| formula | space group | system | functional | remark | result |
|---|---|---|---|---|---|
| orthorhombic NiCoAu₂Ca₂P₄ | C222, #21 | - | r²SCAN | without LO-TO splitting | highest zone-center phonon frequency 412 cm⁻¹ |
| monoclinic Sn₃Ge₃S₂Se₂Te₂ | Cm, #8 | - | optB88-vdW | doubtful: the cell and its end members may not have kept one structure | energy of mixing from Ge3SSeTe and Sn3SSeTe in the Cm structure 14.70 meV/atom |
| orthorhombic Fe₃Ru₃ZrHf₂Si₃ | Imm2, #44 | - | r2SCAN+rVV10 | - | hole mass (harmonic mean over directions) 0.263 m_e; energy of mixing from ZrRuFeSi and HfRuFeSi in the F-43m structure -0.020 meV/atom |
| tetragonal ZnBeTe₂ | P4̄m2, #115 | +1.6% uniaxial deformation along [110] | LDA+U | - | calculated smallest direct gap 1.920 eV |
| AlB4N5 | I-4m2 | - | GFN1-xTB (tight binding) | - | mean electron effective mass 1.22 electron masses |
| tetragonal ScInB₂Sb₄ | I4̄2m, #121 | - | r²SCAN | - | density 5.622 g/cm³; mean distance to the nearest neighbour 2.440 Å; lattice constant a 5.357 Å; lattice constant c 13.76 Å; mean distance from the Sb site to its 2 nearest neighbours 2.300 Å |
| tetragonal SnCuMg₂ | P4/mmm, #123 | fixed Mg₂AuSn cell | r2SCAN+SOC | - | calculated band gap 0.00 eV |
| orthorhombic NbWC₂ | Amm2, #38 | - | r²SCAN | - | formation energy -0.23 eV per atom |
| TiNbSi2As2 | P4mm | - | r2SCAN+SOC | - | formation energy -0.67 eV per atom |
| orthorhombic BiAsS₃ | Pmn2₁, #31 | - | rVV10 | doubtful: the cell and its end members may not have kept one structure | energy of mixing from As2S3 and Bi2S3 in the Pnma structure 40.38 meV/atom |
| In4P3Te | Pm-3m | - | r²SCAN | - | density of states within about 0.4 eV of the Fermi level 0.330 states/eV per atom |
| trigonal Nb₂Zr₂CN | P3m1, #156 | fixed Ta₂Nb₂CN cell | PET-MAD-S 1.6 (machine-learned potential) | without LO-TO splitting | highest zone-center phonon frequency 611 cm⁻¹ |